Computed values

Boltzmann equation in r2SCAN+U run on ZnFeGaO4 (zinc iron gallium oxide) in Imma, #74, temperature: 300 (remark: without scattering by spins) finished: mean phonon thermal conductivity κ_ph at 300 K calculated using r2SCAN with a Hubbard U correction = 19.8 W/m·K, lattice thermal conductivity along the least conductive direction at 300 K (BTE, r2SCAN+U) = 19.55 W/m·K, lattice thermal conductivity anisotropy κ_max/κ_min at 300 K (r2SCAN+U, BTE) = 1.04
Boltzmann equation in r2SCAN+U run on Cu3WO6 in Pa-3, temperature: 300 (remark: without scattering by spins) finished: mean phonon thermal conductivity κ_ph at 300 K calculated using r2SCAN with a Hubbard U correction = 1.57 W/m·K, lattice thermal conductivity along the least conductive direction at 300 K (BTE, r2SCAN+U) = 1.57 W/m·K, lattice thermal conductivity anisotropy κ_max/κ_min at 300 K (r2SCAN+U, BTE) = 1.00
Boltzmann equation in r2SCAN+U run on Cs3Cu5O4 (cesium copper oxide) in C2/m, #12, temperature: 300 finished: mean phonon thermal conductivity κ_ph at 300 K calculated using r2SCAN with a Hubbard U correction = 0.37 W/m·K, lattice thermal conductivity along the least conductive direction at 300 K (BTE, r2SCAN+U) = 0.25 W/m·K, lattice thermal conductivity anisotropy κ_max/κ_min at 300 K (r2SCAN+U, BTE) = 2.04, average phonon linewidth-to-frequency ratio at 300 K from the Boltzmann transport equation with r2SCAN+U = 6.19 %, proportion of κ_lat due to intermode phonon tunnelling at 300 K (Boltzmann transport, r²SCAN+U) = 42.38 %
Boltzmann equation in r2SCAN+U run on Mg2W3O8 (magnesium tungsten oxide) in P6_3mc, #186, temperature: 300 finished: mean phonon thermal conductivity κ_ph at 300 K calculated using r2SCAN with a Hubbard U correction = 19.5 W/m·K, lattice thermal conductivity along the least conductive direction at 300 K (BTE, r2SCAN+U) = 11.38 W/m·K, lattice thermal conductivity anisotropy κ_max/κ_min at 300 K (r2SCAN+U, BTE) = 2.08, average phonon linewidth-to-frequency ratio at 300 K from the Boltzmann transport equation with r2SCAN+U = 0.80 %, proportion of κ_lat due to intermode phonon tunnelling at 300 K (Boltzmann transport, r²SCAN+U) = 1.51 %